DFT results

HSE06 on r²SCAN geometries gives S-doped GaAlAs2 (P-4m2, 1.4×10²¹ cm⁻³, 6.25% of As sites substituted) (ordered alloy, periodically repeated neutral dopants, lattice constants fixed at the undoped r2SCAN values, no SOC) (remark: this method missed its lab check; the sampled k-points may miss some valleys) a blue shift of the absorption edge of the undoped host at the same electron concentration in jellium of 0.457 eV, an optical effective mass for the same electron doping modelled by a uniform neutralising background instead of dopants of 0.354 m_e and an intraband plasma frequency of the pure host at equal electron doping with a homogeneous neutralizing background of 2.31 eV.
DFT-r2SCAN predicts that a Mg-on-Ga substitution next to an O-on-As substitution in cubic gallium arsenide (charge 0, Cs symmetry, atom: the defect's O, with 2 Ga and 1 Mg as neighbours) has a largest wavenumber from the one-atom partial Hessian (rest of the lattice frozen) of 437 1/cm, an Einstein wavenumber along the intermediate principal axis (all other atoms fixed) of 434 1/cm and a ν̃_E (softest axis, all other atoms fixed) of 249 1/cm.